* gas-phase reaction SiCl3OCH(CH2N(CH3)2)(CH3) → CH3N(CH2)CH3 + SiCl3OCHCH3: rev-vdW-DF2//PBE0-D3(BJ) (remark: not checked against measurements) ΔH_298K of reaction 315.5 kJ mol⁻¹
* Ni(dmap)2 + H → Ni(CH3N(CH3)CH2C(CH3)O)(dmap) + H2 abstraction channel in the gas phase, dmap: 1-dimethylamino-2-propoxide: ωB97M-V//ωB97X-D3(BJ) (remark: this method missed its lab check on transition metals' reaction enthalpies) 298 K reaction enthalpy -93.6 kJ mol⁻¹, ΔG of reaction at 100 °C and 1 bar -116.3 kJ mol⁻¹, ΔG of reaction at 200 °C and 1 bar -121.8 kJ mol⁻¹, ΔG of reaction at 300 °C and 1 bar -127.2 kJ mol⁻¹, ΔG of reaction at 400 °C and 1 bar -132.5 kJ mol⁻¹
* gas-phase reaction Al(N(CH3)2)2(CH3O) → AlH(N(CH3)2)(CH3O) + CH3NCH2: r2SCAN-D4//PBE0-D3(BJ) (remark: not checked against measurements) ΔH_298K of reaction 166.6 kJ mol⁻¹
* gas-phase reaction Si(NHtBu)(OMe)3 → Si(NH2)(OMe)3 + Me2C=CH2: CCSD(T)//PBE0-D3(BJ) (remark: not checked against measurements) ΔH_298K for the reaction 65.0 kJ mol⁻¹
* gas-phase reaction SnCl3(NHEt) → SnCl3(NH2) + C2H4: ωB97M(2)//PBE0-D3(BJ) (remark: not checked against measurements) ΔH_298K for the reaction 71.3 kJ mol⁻¹
* gas-phase ligand exchange Mo(N(CH3)2)4 + SiH2Cl2 → Mo(N(CH3)2)3Cl + SiH2ClN(CH3)2: PW6B95-D3(BJ)//ωB97X-D3(BJ) (remark: not checked against measurements) 298 K reaction enthalpy -46.8 kJ mol⁻¹
* the gas-phase reaction W((CH3)3CN)2(N(CH3)2)2 → WH((CH3)3CN)2(N(CH3)2) + CH3NCH2: ωB97M-V//PBE0-D3(BJ) (remark: not checked against measurements) ΔH_298K of reaction 151.6 kJ mol⁻¹
* gas-phase reaction Ga(NMe2)3 → GaH(NMe2)2 + MeN=CH2: CCSD(T)//PBE0-D3(BJ) (remark: not checked against measurements) ΔH_298K for the reaction 110.8 kJ mol⁻¹
* gas-phase formation of HfCl3I and HCl from HfCl4 and HI by protonolysis: r2SCAN-D4//ωB97X-D3(BJ) (remark: the same calculation in ωB97M-V missed its lab check on transition metals' reaction enthalpies) 298 K reaction enthalpy 17.8 kJ mol⁻¹
* gas-phase reaction SiH3OCH(CH2N(CH3)2)(CH3) → CH3N(CH2)CH3 + SiH3OCHCH3: ωB97M-V//PBE0-D3(BJ) (remark: not checked against measurements) ΔH_298K of reaction 333.5 kJ mol⁻¹
* the gas-phase insertion RhCl(PF3)2 + SiF2 → Rh(SiClF2)(PF3)2: r2SCAN-D4//ωB97X-D3(BJ) (remark: the same calculation in ωB97M-V missed its lab check on transition metals' reaction enthalpies; the bond is only partly broken in the product) 298 K reaction enthalpy -228.2 kJ mol⁻¹
* gas-phase reaction SbH2(NiPr2) → SbH3 + iPrN=CMe2: ωB97M(2)//PBE0-D3(BJ) (remark: not checked against measurements) ΔH_298K for the reaction 44.6 kJ mol⁻¹